Simulation summary

Formula & Space group & Method & Result \\
\hline
Ga2Ge2O7 & Fd-3m & MACE-MPA-0 (machine-learned potential) & polycrystalline shear modulus in the Voigt-Reuss-Hill approximation 45.41 GPa; Hill Young's modulus E_H 125.6 GPa; C11 391.8 GPa; C12 71.42 GPa; C44 12.24 GPa; highest Gamma-point phonon wavenumber of the calculated cell 813.9 cm-1 \\
NaBiF6 & P312 & DFT-r2SCAN & lowest Γ-point phonon frequency excluding acoustic modes (imaginary reported as negative) 73.72 cm-1 \\